## BiMgTaO5 in Pbca
r2SCAN shifted to the HSE06 gap+SOC results
direct absorption edge (α = 1 μm⁻¹): 4.16 eV
computed offset of the absorption onset above the band gap: 0.20 eV
direct absorption edge (α = 10 μm⁻¹): 4.48 eV
optical absorption coefficient for vertical transitions at a wavelength of 589 nm: 0.00 per μm
maximum theoretical PV efficiency for a 0.5-micrometer-thick absorber (direct absorption only): 0.0 %